First-principles data

formula  space group  case  functional  average DOS within approximately ±0.4 eV of the Fermi level [states/eV per atom]
YCuSi  P63/mmc  neutral interstitial Y, 24 atoms per supercell  r2SCAN+D3(BJ)-ATM  0.439
C15 TiCr2  -  W incorporated on the Ti sublattice, 1 of 8 replaced  HSE06  0.377